DFT results

Calculations on aqueous-phase Si–H bond breaking induced by the HF₂⁻ ion in the Si native-oxide model cluster Si(OSiH₃)₂(SiH₃)–H (associative pathway, 3 additional explicit waters, etchant concentration 1 mol/L) with ωB97M-V/SMD//B3LYP-D4 (remark: this method missed its lab check) yield an electronic energy of the reactant complex relative to the isolated reactants of -31.8 kJ mol⁻¹, an E_el(TS1) − E_el(separated reactants) for Si–O bond formation with H transfer of 18.0 kJ mol⁻¹, an electronic energy of adduct IM1 with respect to the separated reactants of 6.9 kJ mol⁻¹, an electronic energy of the second transition state relative to the separated reactants (Si-F forms, Si-O breaks and H transfer) of 36.1 kJ/mol, an E_elec rel. to isolated reactants (2nd intermediate, adduct) of -39.3 kJ mol⁻¹ and an electronic energy of the third transition state relative to the separated reactants (Si-H breaks and H transfer) of 0.5 kJ/mol. With ωB97M-V/SMD//B3LYP-D4, we obtain for aqueous In-N scission with HCl as the etching species (In(OH)F(H₂O)-NHIn(OH)₂(H₂O) cluster for InN) (pathway with the new ligand coordinating to the metal first, 3 additional explicit waters, preformed etchant complex at 1 mol/L) (remark: this method missed its lab check; includes the metal's uptake of water; the metal may hold too few waters; forms with a further bridge, which can be much lower, were left out) an electronic energy of the reactant complex relative to the isolated reactants of -162.0 kJ mol⁻¹, a TS1 electronic energy relative to the free reactants (In-Cl bond forms) of -131.8 kJ mol⁻¹, an electronic energy of the intermediate (bond intact, new non-water ligand on the metal) relative to separated reactants of -176.1 kJ mol⁻¹, an electronic energy of TS2 (In-N bond cleavage) relative to the separated reactants of -106.8 kJ mol⁻¹ and an electronic energy ΔE of the product complex referenced to the free reactants of -169.7 kJ mol⁻¹. Calculations on the aqueous cleavage of the Si-F bond of Si(OSiH3)3-F (a cluster model of fluorinated SiO2) by OH⁻ (3 further explicit waters, etchant at 1 mol/L, associative path) with ωB97M-V/SMD//B3LYP-D4 (remark: this method missed its lab check) yield an electronic energy of the reactant complex relative to the isolated reactants of -38.8 kJ mol⁻¹, an electronic energy of the intermediate (IM, adduct) relative to the separated-reactant asymptote of -116.3 kJ mol⁻¹, an electronic energy of TS2 (Si-F bond cleavage) relative to the separated reactants of -103.3 kJ mol⁻¹ and an electronic energy ΔE of the product complex referenced to the free reactants of -108.2 kJ mol⁻¹. With ωB97M-V/SMD//B3LYP-D4, we obtain for B–O scission by HF(aq) + H₃O⁺(aq) in borosilicate glass modeled as the BF₂–OSi(OH)₃ cluster (extra explicit H2O: 3, etchant: 1 mol/L, preassociated, mechanism: associative) (remark: this method missed its lab check) an electronic energy of the reactant complex relative to the isolated reactants of -46.2 kJ mol⁻¹, an E_el(TS1) − E_el(separated reactants) for B–F bond formation with H transfer of -46.9 kJ mol⁻¹, an electronic energy of adduct IM1 with respect to the separated reactants of -108.4 kJ mol⁻¹, a relative electronic energy of TS2 (H transfer, separated reactants as zero) of -90.3 kJ mol⁻¹, an E_elec rel. to isolated reactants (2nd intermediate, adduct) of -102.5 kJ mol⁻¹ and an electronic energy ΔE of the product complex referenced to the free reactants of -106.8 kJ mol⁻¹. With ωB97M-V/SMD//B3LYP-D4, we obtain for the attack of two HF molecules in water that cleaves the Si–Ge bond of Si(GeH₃)(OH)₂-GeH₃ (a molecular model of SiGe) (extra explicit H2O: 3, etchant: 1 mol/L, preassociated, mechanism: associative) (remark: this method missed its lab check) an electronic energy of the reactant complex relative to the isolated reactants of -34.5 kJ mol⁻¹, a TS1 electronic energy relative to the free reactants (Si-F bond forms) of -8.4 kJ mol⁻¹, an electronic energy of adduct IM1 with respect to the separated reactants of -23.9 kJ mol⁻¹, an electronic energy of TS2 (Si-Ge bond cleavage) relative to the separated reactants of -1.7 kJ mol⁻¹, an electronic energy change from the isolated reactants to the second intermediate (bond cleaved, center bearing a new group) of -12.0 kJ mol⁻¹ and a ΔE(TS3) vs. separated reactants (2 H transfers) of 0.5 kJ mol⁻¹. With ωB97M-V/SMD//B3LYP-D4, we obtain for the aqueous cleavage of the Ge-H bond of GeH(GeH3)2-H (a cluster model of germanium) by water (no further explicit waters, etchant at 1 mol/L, direct path with no adduct) (remark: this method missed its lab check) an electronic energy of the reactant complex relative to the isolated reactants of -11.3 kJ mol⁻¹, an electronic energy of the transition state relative to the separated reactants (Ge-O forms, Ge-H breaks and H transfer) of 192.9 kJ/mol and an electronic energy ΔE of the product complex referenced to the free reactants of 12.6 kJ mol⁻¹. With ωB97M-V/SMD//B3LYP-D4, we obtain for aqueous Si-Ge scission with HF as the etching species (SiH₂(OH)-GeH₃ cluster for SiGe) (associative pathway, 3 additional explicit waters, etchant concentration 1 mol/L) (remark: this method missed its lab check) an electronic energy of the reactant complex relative to the isolated reactants of -29.8 kJ mol⁻¹, an electronic energy of the first transition state (Si–F bond formation with 2 hydrogen transfers) with respect to the isolated reactants of 0.0 kJ mol⁻¹, an electronic energy of adduct IM1 with respect to the separated reactants of -4.5 kJ mol⁻¹, an electronic energy of TS2 (Si-Ge bond cleavage) relative to the separated reactants of 13.1 kJ mol⁻¹, an electronic energy change from the isolated reactants to the second intermediate (bond cleaved, center bearing a new group) of -0.6 kJ mol⁻¹ and a ΔE(TS3) vs. separated reactants (2 H transfers) of 11.8 kJ mol⁻¹. Calculations on the aqueous cleavage of the Si-Si bond of SiH(OSiH3)2-SiH3 (a cluster model of silicon's native oxide) by F⁻ (associative pathway, 3 additional explicit waters, etchant concentration 1 mol/L) with ωB97M-V/SMD//B3LYP-D4 (remark: this method missed its lab check) yield an electronic energy of the reactant complex relative to the isolated reactants of -45.7 kJ mol⁻¹, a TS1 electronic energy relative to the free reactants (Si-F bond forms) of -36.0 kJ mol⁻¹, an electronic energy of adduct IM1 with respect to the separated reactants of -56.2 kJ mol⁻¹, an electronic energy change from the isolated reactants to the second intermediate (bond cleaved, center bearing a new group) of -29.3 kJ mol⁻¹, an electronic energy of TS3 (Si–O bond formation) relative to separated reactants of -26.6 kJ mol⁻¹ and an electronic energy of the third intermediate relative to the separated reactants (with the bond broken and a new group on the center) of -27.0 kJ/mol. With ωB97M-V/SMD//B3LYP-D4, we obtain for aqueous-phase scission of the tungsten–oxygen bond in WO₂(OH)-OWO₂OH (a molecular model for WO₃) by the OH⁻ ion (1 M etchant, +2 explicit H2O, hydrolytic cleavage) (remark: this method missed its lab check; includes the metal's uptake of water; the metal may hold too few waters; forms with a further bridge, which can be much lower, were left out) an electronic energy of the reactant complex relative to the isolated reactants of -185.3 kJ mol⁻¹, an electronic barrier to W–O bond scission measured from the separated reactants of -163.3 kJ mol⁻¹ and an electronic energy ΔE of the product complex referenced to the free reactants of -168.3 kJ mol⁻¹. With ωB97M-V/SMD//B3LYP-D4, we obtain for the aqueous cleavage of the Si-Si bond of Si(GeH3)(SiH3)(OH)-SiH3 (a cluster model of SiGe) by OH⁻ (3 further explicit waters, etchant at 1 mol/L, associative path) (remark: this method missed its lab check) an electronic energy of the reactant complex relative to the isolated reactants of -80.2 kJ mol⁻¹, a TS1 electronic energy relative to the free reactants (Si-O bond forms) of -35.2 kJ mol⁻¹, an electronic energy of adduct IM1 with respect to the separated reactants of -71.5 kJ mol⁻¹, an electronic energy at the second saddle point (breaking Si···Si bond) with the separated reactants taken as zero of -40.9 kJ mol⁻¹, an electronic energy change from the isolated reactants to the second intermediate (bond cleaved, center bearing a new group) of -62.9 kJ mol⁻¹ and an electronic energy of TS3 (H transfer) relative to the separated reactants of -51.2 kJ mol⁻¹. With ωB97M-V/SMD//B3LYP-D4, we obtain for the wet chemical oxidation of the Si-Si bond of SiH₂(OH)-SiH₂OH (Si cluster model) with aqueous H₂O₂ (3 more waters included explicitly, 1 mol dm⁻³ etchant, oxidation proceeds stepwise) (remark: this method missed its lab check) an electronic energy of the reactant complex relative to the isolated reactants of -47.4 kJ mol⁻¹, an electronic energy of the first transition state (Si–O bond formation with 3 hydrogen transfers) with respect to the isolated reactants of 23.8 kJ mol⁻¹, an electronic energy of adduct IM1 with respect to the separated reactants of 22.1 kJ mol⁻¹, an electronic energy of the second transition state (2 hydrogen transfers) with respect to the isolated reactants of 25.9 kJ mol⁻¹, an E_elec rel. to isolated reactants (2nd intermediate, adduct) of -25.4 kJ mol⁻¹ and an electronic energy of the third transition state relative to the separated reactants (2 Si-O bonds form, Si-Si breaks, O-O breaks and 2 H transfers) of 39.4 kJ/mol. With ωB97M-V/SMD//B3LYP-D4, we obtain for water attack facilitated by H₃PO₄(aq) on the SiN_x model cluster Si(NH₂)₃-NHSi(OH)₃ with rupture of the Si–N bond (associative pathway, 3 additional explicit waters, etchant concentration 1 mol/L) (remark: this method missed its lab check) an electronic energy of the reactant complex relative to the isolated reactants of -86.1 kJ mol⁻¹, a TS1 electronic energy relative to the free reactants (Si-O bond forms) of -74.7 kJ mol⁻¹, an electronic energy of adduct IM1 with respect to the separated reactants of -122.3 kJ mol⁻¹, an electronic energy of the second transition state (2 hydrogen transfers) with respect to the isolated reactants of -106.5 kJ mol⁻¹, an E_elec rel. to isolated reactants (2nd intermediate, adduct) of -172.8 kJ mol⁻¹ and a ΔE(TS3) vs. separated reactants (2 H transfers) of -95.7 kJ mol⁻¹. Calculations on the aqueous cleavage of the Si-O bond of SiF3-OAs(OH)2 (a cluster model of arsenic-doped oxide) by water (in neat water with 3 additional explicit waters, associative route) with ωB97M-V/SMD//B3LYP-D4 (remark: this method missed its lab check) yield an electronic energy of the reactant complex relative to the isolated reactants of -33.5 kJ mol⁻¹, a TS1 electronic energy relative to the free reactants (Si-O bond forms) of -31.4 kJ mol⁻¹, an electronic energy of adduct IM1 with respect to the separated reactants of -47.6 kJ mol⁻¹, a relative electronic energy of TS2 (H transfer, separated reactants as zero) of -36.1 kJ mol⁻¹, an E_elec rel. to isolated reactants (2nd intermediate, adduct) of -55.1 kJ mol⁻¹ and an electronic energy of TS3 (H transfer) relative to the separated reactants of -33.2 kJ mol⁻¹. With ωB97M-V/SMD//B3LYP-D4, we obtain for the aqueous cleavage of the Zr-O bond of Zr(OH)3-OZr(OH)3 (a cluster model of ZrO2) by NH2OH (by its O) (3 further explicit waters, etchant at 1 mol/L, direct path with no adduct) (remark: this method missed its lab check; includes the metal's uptake of water; the metal may hold too few waters; forms with a further bridge, which can be much lower, were left out) an electronic energy of the reactant complex relative to the isolated reactants of -154.2 kJ mol⁻¹, an electronic energy of the transition state relative to the separated reactants (Zr-O forms and Zr-O breaks) of -99.3 kJ/mol and an electronic energy ΔE of the product complex referenced to the free reactants of -117.9 kJ mol⁻¹. Calculations on the aqueous cleavage of the Si-N bond of Si(OH)3-NH2 (a cluster model of silicon nitride) by acid hydrolysis with H3O⁺ (2 further explicit waters, etchant at 1 mol/L, associative path) with ωB97M-V/SMD//B3LYP-D4 (remark: this method missed its lab check) yield an electronic energy of the reactant complex relative to the isolated reactants of -85.4 kJ mol⁻¹, a TS1 electronic energy relative to the free reactants (Si-O bond forms) of -77.5 kJ mol⁻¹, an electronic energy of the intermediate (IM, adduct) relative to the separated-reactant asymptote of -94.9 kJ mol⁻¹, an electronic energy of the second transition state (Si–N bond breaking with 4 hydrogen transfers) with respect to the isolated reactants of -50.6 kJ mol⁻¹ and an electronic energy ΔE of the product complex referenced to the free reactants of -145.3 kJ mol⁻¹. Calculations on the aqueous cleavage of the Si-F bond of Si(OH)F2-F by acid hydrolysis with H3O⁺ (3 further explicit waters, etchant at 1 mol/L, associative path) with ωB97M-V/SMD//B3LYP-D4 (remark: this method missed its lab check; probably too high, as the hydronium must stay beside the bond) yield an electronic energy of the reactant complex relative to the isolated reactants of -28.4 kJ mol⁻¹, a TS1 electronic energy relative to the free reactants (Si-O bond forms) of -17.4 kJ mol⁻¹, an electronic energy of adduct IM1 with respect to the separated reactants of -36.5 kJ mol⁻¹, a relative electronic energy of TS2 (H transfer, separated reactants as zero) of -6.1 kJ mol⁻¹, an E_elec rel. to isolated reactants (2nd intermediate, adduct) of -29.8 kJ mol⁻¹ and an electronic energy of the third transition state (Si–F bond breaking with hydrogen transfer) with respect to the isolated reactants of 10.2 kJ mol⁻¹.